DFT results

formula; space group; theory; result
TaPt; Pmma; PET-OMat-S (machine-learned potential); "G_VRH 90.49 GPa; VRH Young's modulus 240.3 GPa; Poisson's ratio (Hill) 0.328; polycrystalline longitudinal sound velocity 4.323 km s⁻¹; polycrystalline shear wave velocity 2.187 km s⁻¹; elastic Debye temperature θD 286.7 K"
LaTiPt2Ge2; #164; SevenNet-l3i5 (machine-learned potential); "G_VRH 24.92 GPa; VRH Young's modulus 69.78 GPa; C11 188.1 GPa; C12 125.0 GPa; C13 82.75 GPa; C33 129.6 GPa"
Ge5C3; I-42m; PBEsol; "G_VRH 107.1 GPa; VRH Young's modulus 255.2 GPa; C11 244.5 GPa; C12 83.01 GPa; C13 87.68 GPa"
yttrium niobate; #36; MACE-MPA-0 (machine-learned potential); "G_VRH 59.81 GPa; VRH Young's modulus 150.0 GPa; Poisson's ratio (Hill) 0.254; polycrystalline longitudinal sound velocity 6.057 km s⁻¹; polycrystalline shear wave velocity 3.480 km s⁻¹; elastic Debye temperature θD 480.0 K"